one Kr atom on free-standing monolayer h-BN with a ten-atom hole (two fused rings) whose 8 rim atoms each carry one H (the relaxed defect's two sides differ, and one is called the upper, in its physisorption well on the upper side) was studied in r2SCAN+rVV10, where its calculated gap between the filled and empty levels at Γ (in a periodic sheet of 94 atoms) equals 4.91 eV.
Within HSE06 on r2SCAN geometries, an O atom (neighbours Ga at 1.85 Å (which has 4 O), Ga at 1.86 Å (4 O), Ga at 1.91 Å (3 O); 2.91 Å from the defect) at an O vacancy holding one H (charge 0; as H on metal; the missing O was bonded to 3 Ga; nearest metals Ga at 1.8 Å, Ga at 2.0 Å, Ga at 2.2 Å, Ga at 3.2 Å and Ga at 3.3 Å) in Ga2O3 with an amorphous structure (remark: not checked against measurements; a learned potential made the glass; this form is never the stable one in HSE06) is found to have an isotropic ¹⁷O hyperfine coupling of -99.0 MHz, a principal ¹⁷O hyperfine value (smallest in size) of -91.0 MHz, a principal ¹⁷O hyperfine value (middle in size) of -91.0 MHz and a principal ¹⁷O hyperfine value (largest in size) of -115 MHz.
Within ωB97X-D3(BJ), gaseous Al(OMe)3⁺ (doublet, rearranged, cation of: trimethoxoaluminium) is found to have a Hirshfeld charge on the Al atom of 0.86 e and a Hirshfeld spin population on the Al atom of 0.03.
Cu on Zn's site next to interstitial H in wurtzite ZnO (P63mc) (charge 0, Cs symmetry, local vibrational mode: the 3rd highest of 4, a bend or wag of H across its bond to O) was studied in RPBE at r2SCAN's lattice, where its harmonic wavenumber equals 782 cm-1.
The 10 O atoms (those within 4 Å of the defect) at interstitial H (charge -1; as H on metal; nearest metals In at 1.9 Å, In at 2.0 Å, Ga at 2.8 Å, Ga at 3.0 Å and In at 3.5 Å) in a-InGaZnO (In:Ga:Zn = 3:2:1) was studied in r2SCAN (remark: not checked against measurements; a learned potential made the glass; the structure isn't a minimum in HSE06; usually not the lowest form at this charge; without the cell's charged background, about 0.2 eV higher per unit of positive charge), where its mean initial-state O 1s binding-energy shift (relative to the same atoms without the defect) equals -0.03 eV.
Within LDA, vacancy-compensated Sr-doped Pca2₁ ZrO2, Sr on 3.12% of cation sites and vacancies on 1.56% of O sites (Zr31SrO63 SQS supercell, one configuration, matched to the polar phase's (001) plane at +2% biaxial strain, own lowest-energy orientation) (remark: not checked against measurements) is found to have an energy relative to the polar Pca21 film of -13.4 meV per formula unit.
Interstitial Tc in diamond cubic Si (Fd-3m) (in its lowest form at each charge) was studied in r2SCAN, where its lowest principal value of the elastic dipole (positive if it expands the crystal) (charge 0) equals -0.2 eV, its middle principal value of the elastic dipole (positive if it expands the crystal) (charge 0) equals 0.8 eV and its highest principal value of the elastic dipole (positive if it expands the crystal) (charge 0) equals 0.8 eV.
Within r2SCAN molecular dynamics, one impact of a neutral 25 eV Ar atom on Si0.5Ge0.5(100)-(2×1), with one Cl on each dimer atom (incident along the normal, on a line that passes 1.58 Å from Cl 1.9 Å above the top and 1.82 Å from Si 2.5 Å below the top, slab at 0 K) (remark: not checked against measurements; one trajectory, not a mean) is found to have an exit angle of the reflected Ar (from the normal) of 29 degrees and a scattering angle of the reflected Ar (from its incident direction) of 151 degrees.
Within r2SCAN, an O atom (bonded to 3 In and 2 Zn; 3.70 Å from the defect) at interstitial H (charge -1; as a hydroxyl; nearest metals Zn at 2.5 Å, Zn at 2.6 Å, In at 2.7 Å, In at 2.9 Å and Zn at 2.9 Å) in a-InGaZnO (In:Ga:Zn = 2:1:3) (remark: not checked against measurements; a learned potential made the glass; it may ionize in a larger cell; metals trap two of the electrons, and in HSE06 such forms are almost never as stable as charge +1; without the cell's charged background, about 0.2 eV higher per unit of positive charge; with the core hole its sign may differ) is found to have an initial-state O 1s binding-energy shift (relative to its element's mean in the defect-free film) of 0.49 eV and an initial-state O 1s binding-energy shift (relative to the same atom without the defect) of 0.12 eV.
An N atom (in a molecule with no bond to the surface; bonded to 2 C and Zr; one of 3 alike) of intact adsorbed ZrCp(NMe2)3 on amorphous SiO2 with 4.1 OH groups/nm² (areal coverage of 0.69 per square nanometer) was studied in HSE06 ΔSCF on r2SCAN+rVV10 geometries (remark: not checked against measurements; one small patch, and a learned potential made the glass; the surface is metastable, as it has a lower form; at best metastable, as a reacted form is lower), where its core-level N 1s binding-energy shift (relative to N bonded to 2 C and Zr in gaseous ZrCp(NMe2)3) equals 0.52 eV.
Within r2SCAN+rVV10, a free-standing (011) film of 12 cation layers cut from polar orthorhombic (Pca21) HfO2 (polar axis c, with 3 H2O taken up on each face and 1 × (H⁺ taken off on the positive face and H⁺ added on the negative face) per 37 Å² cell) (remark: not checked against measurements) is found to have an effective coordination number in cation layer 7 (counted from the polarization's positive face) of 6.8, an effective coordination number in cation layer 8 (counted from the polarization's positive face) of 6.8, an effective coordination number in cation layer 9 (counted from the polarization's positive face) of 6.8, an effective coordination number in cation layer 10 (counted from the polarization's positive face) of 6.8, an effective coordination number in cation layer 11 (counted from the polarization's positive face) of 6.8 and an effective coordination number in cation layer 12 (counted from the polarization's positive face) of 6.3.
the reaction Rh(acac)(cod)(g) + 24 H2O(g) → Rh(s) + 13 CO2(g) + 67/2 H2(g) (acac: acetylacetonate, cod: 1,5-cyclooctadiene) was studied in rev-vdW-DF2 (remark: this method missed its lab check, putting depositions too far uphill), where its electronic reaction energy equals 12.24 eV, its reaction free energy with each gas at 1 bar (200 °C) equals -5.20 eV, its reaction free energy with each gas at 1 bar (300 °C) equals -7.57 eV and its reaction free energy with each gas at 1 bar (400 °C) equals -10.04 eV.
a Ti monomer at a close-packed step on Cu(100) was studied in transition-state theory on r2SCAN+rVV10 (remark: this method missed its lab check on barriers), where its rate per path of descending the step by a hop (25 °C) equals 0.0014 s⁻¹, its rate per path of descending the step by a hop (100 °C) equals 1.8 s⁻¹, its rate per path of descending the step by a hop (250 °C) equals 6500 s⁻¹ and its rate per path of descending the step by a hop (400 °C) equals 610000 s⁻¹.
Within HISS, Si dangling bond with two Si and one O back bonds near the Si(001)/Al2O3 interface (0.6 Å into the Si from interface 1, the upper (001) face of Si against Al2O3, total charge +1, reaction: Si-H + H in a bond of the channel → bare Si + H2) (remark: one path at one site in one model; an end point may not be fully relaxed; the path dips below its end; the same calculation in HSE06 missed its lab check) is found to have an energy of the final state relative to the neutral dangling bond alone, H2 in the gas and a hole at the valence edge of Si of -0.54 eV.
Within ωB97M(2) with measured sublimation enthalpies and rev-vdW-DF2's formation energy of the solid, the reaction CoH(PF3)4(g) + AlI3(g) → CoAl(s) + 4 PF3(g) + 1/2 H2(g) + 3/2 I2(g) (remark: the same calculation in ωB97M-V missed its lab check) is found to have a reaction enthalpy at 298 K of 6.03 eV.
Within r2SCAN-D4//ωB97X-D3(BJ), the gas-phase dissociative ionization e⁻ + i-C3F7I → i-C3F7⁺ + I + 2 e⁻ (parent molecule: heptafluoro-2-iodopropane) is found to have a thermochemical threshold energy at 0 K of 12.01 eV.
gaseous Pd(acnac)2 (acnac: 4-methylamino-3-penten-2-onato) was studied in PBE0-D3(BJ), where its dipole moment equals 0.16 D, its HOMO energy equals -5.44 eV, its calculated HOMO-LUMO gap equals 4.66 eV, its zero-point energy equals 812.2 kJ/mol, its standard entropy at 298 K equals 598 J/(mol K) and its harmonic wavenumber of the strongest infrared band equals 1579 cm-1.
Within HSE06 (partly with r2SCAN force constants) + T-matrix and Boltzmann transport, the point defect Pd_Al in wurtzite AlN (neutral charge state, spin moment 3 μB, defect density 1×10²⁰ cm⁻³) (remark: the same calculation in r2SCAN missed its lab check; leaves out scattering by the defect's spin or reorientation) is found to have a lattice thermal conductivity at 300 K (perpendicular to c) of 133 W/(m K) and a lattice thermal conductivity at 300 K (along c) of 136 W/(m K).
the gas-phase ion-pair formation e⁻ + GaMe(OiPr) → Ga(OiPr)⁺ + CH3⁻ + e⁻ was studied in CCSD(T)//ωB97X-D3(BJ) (remark: not checked against measurements), where its thermochemical threshold energy at 0 K equals 9.77 eV.
B trapped at a vacancy of Si in Ni3Si (Pm-3m) was studied in r2SCAN+rVV10 on rescaled r2SCAN geometries (remark: not checked against measurements), where its log10 of the vacancies per host atom needed to trap half of the B (100 °C) equals -35.4, its log10 of the vacancies per host atom needed to trap half of the B (400 °C) equals -20.9 and its log10 of the vacancies per host atom needed to trap half of the B (800 °C) equals -14.2.
The reaction O-InMe2* + H2O → O-InMe(OH)* + CH4 (co-reactant's ligand exchange; following O-H* + InMe3 → O-InMe2* + CH4; the grafted In is bonded to one O and one OH of the surface) on hydroxylated cubic bixbyite In2O3(111) with 3.4 bridging OH groups per nm² (periodic surface cell, 1.78 nm²) was studied in rev-vdW-DF2//r2SCAN+rVV10 (remark: not checked against measurements), where its adsorption energy before reaction (negative if bound) equals -0.94 eV, its reaction energy (from the separated reactants to the separated products) equals -0.93 eV, its reaction energy (from the separated reactants to the adsorbed products, before desorption) equals -1.08 eV and its desorption energy of the gaseous product equals 0.15 eV.
the reaction Mo(CH2CHCH2)* → Mo* + CH2CHCH2* on Mo(110) was studied in RPBE//rev-vdW-DF2 (remark: this method puts whole depositions too far uphill), where its reaction energy (each species adsorbed separately) equals -0.20 eV.
Within scalar-relativistic r2SCAN, an isolated pair of neutral Se and Hg atoms (lowest electronic state found, the interaction energy over the bare nuclei's repulsion) (remark: not checked against measurements) is found to have a screening function (0.35 Å apart) of 0.0834, a screening function (0.4 Å apart) of 0.0657, a screening function (0.45 Å apart) of 0.0522, a screening function (0.5 Å apart) of 0.0413, a screening function (0.6 Å apart) of 0.0263 and a screening function (0.7 Å apart) of 0.0176.
a vacancy of S beside a vacancy of S in the same plane in free-standing monolayer WSSe (Janus 2H) was studied in HSE06 (remark: not checked against measurements), where its formation energy when neutral (from α-S) equals 6.62 eV.